MnFe₃B₂ (#42) by GGA-PBE (remark: doubtful: it includes the strain energy of another functional's geometry) → energy of formation -0.3 eV/atom
Mo₄W₂TaAl (#166) by GGA-PBE (remark: doubtful: it includes the strain energy of another functional's geometry) → energy of formation -0.1 eV/atom
SnSi3O8 (C2) by GGA-PBE (remark: doubtful: it includes the strain energy of another functional's geometry) → energy of formation -2.4 eV/atom
Mo₂V₂Ge₃Si₅ (#38) by GGA-PBEsol → energy of formation -0.4 eV/atom
NbTaSe₅ (#6) by SevenNet-0 (machine-learned potential) → energy of formation -0.5 eV/atom
InAl3N4 (P3m1) by PET-MAD-S 1.6 (machine-learned potential) → energy of formation -1.2 eV/atom
Zr2CN (C2/c) by GGA-PBE → energy of formation -1.4 eV/atom
SnIn₂Cr₁₀Ge₃ (#42) by GGA-PBE → energy of formation 0.3 eV/atom